{"compound": "Pr2O3 (dipraseodymium trioxide)", "space_group": "P-3m1", "system": "-0.5% uniaxial strain along [0001]", "method": "HSE06", "total magnetic moment per atom [μB per atom]": 0.80}
{"compound": "MnFe2", "space_group": "P-3m1", "system": "-1.5% biaxial strain in the (10-10) plane", "method": "PBE", "total magnetic moment per atom [μB per atom]": 1.69}
{"compound": "CoNi2Cu", "space_group": "R3m", "method": "PBEsol", "total magnetic moment per atom [μB per atom]": 0.70}
{"compound": "Ba2Mn2Bi2O", "space_group": "P63/mmc", "method": "PBEsol", "remark": "not the ground state", "total magnetic moment per atom [μB per atom]": 1.38}
{"compound": "Mn5CdS", "space_group": "P4/mmm", "method": "PBEsol", "total magnetic moment per atom [μB per atom]": 0.00}
{"compound": "LaCrGe2", "space_group": "Cmcm", "system": "+2.25% shear strain between [100] and [001]", "method": "PBEsol", "total magnetic moment per atom [μB per atom]": 0.83}
{"compound": "Fe2B (iron hemiboride)", "space_group": "I4/mcm", "system": "spins alternating (001) planes", "method": "LDA", "remark": "doubtful", "total magnetic moment per atom [μB per atom]": 0.00, "expt.": "Fe2B (CuAl2 type, I4/mcm): saturation moment per atom 1.27 μB"}
{"compound": "Li5Cr2Ni5O12", "space_group": "C2", "method": "PBE+U", "total magnetic moment per atom [μB per atom]": 0.54}
{"compound": "B2 MnNi", "space_group": "Pm-3m", "system": "+2.4% biaxial strain in the (110) plane, other dimensions held", "method": "PBEsol", "remark": "not the ground state", "total magnetic moment per atom [μB per atom]": 0.00}
{"compound": "MnZn", "space_group": "Pm-3m", "method": "PBEsol", "total magnetic moment per atom [μB per atom]": 1.40}
{"compound": "VNiP", "space_group": "F-43m", "system": "+2.4% shear strain between [001] and [110]", "method": "LDA", "total magnetic moment per atom [μB per atom]": 0.58}
{"compound": "AgCrSiO4", "space_group": "Pnma", "method": "PBE+U", "total magnetic moment per atom [μB per atom]": 0.43}
{"compound": "FePtNi6", "space_group": "Pmm2", "system": "-0.5% biaxial strain in the (001) plane", "method": "PBE", "total magnetic moment per atom [μB per atom]": 0.88}
{"compound": "NiPd", "space_group": "R-3m", "system": "on the lattice of NiFe", "method": "LDA", "total magnetic moment per atom [μB per atom]": 0.40}
{"compound": "FeAuSi2", "space_group": "Pmn2_1", "method": "r²SCAN", "total magnetic moment per atom [μB per atom]": 0.25}
{"compound": "LaTiO3 (lanthanum titanium trioxide)", "space_group": "P3m1", "method": "PBEsol", "total magnetic moment per atom [μB per atom]": 0.20, "expt.": "LaTiO3 (phase not stated): saturation moment per atom 0.0014 μB (polycrystal, 4.2 K, weak ferromagnet, approximate value)"}
{"compound": "MnOsSn", "space_group": "P6_3/mmc", "method": "r²SCAN", "total magnetic moment per atom [μB per atom]": 1.22}
{"compound": "WVS4", "space_group": "P-6m2", "method": "PBE+D3(BJ)", "total magnetic moment per atom [μB per atom]": 0.13}
{"compound": "La2RuVO6", "space_group": "P4/mmm", "method": "PBE+U", "total magnetic moment per atom [μB per atom]": 0.10}
{"compound": "EuIr2C2", "space_group": "Fddd", "method": "PBE+U", "total magnetic moment per atom [μB per atom]": 1.42}
{"compound": "ScBi2FeO6", "space_group": "R3", "system": "-1.2% uniaxial strain along [0001]", "method": "PBEsol", "total magnetic moment per atom [μB per atom]": 0.50}
{"compound": "Sr2CoFeF9", "space_group": "P2_1", "method": "PBE+U", "total magnetic moment per atom [μB per atom]": 0.15}
{"compound": "PVO4", "space_group": "Cmmm", "system": "-2.4% biaxial strain in the (001) plane", "method": "PBEsol", "total magnetic moment per atom [μB per atom]": 0.00}
{"compound": "Bi2RuFeO6", "space_group": "Pmm2", "system": "+1% biaxial strain in the (100) plane", "method": "LDA", "remark": "doubtful", "total magnetic moment per atom [μB per atom]": 0.33}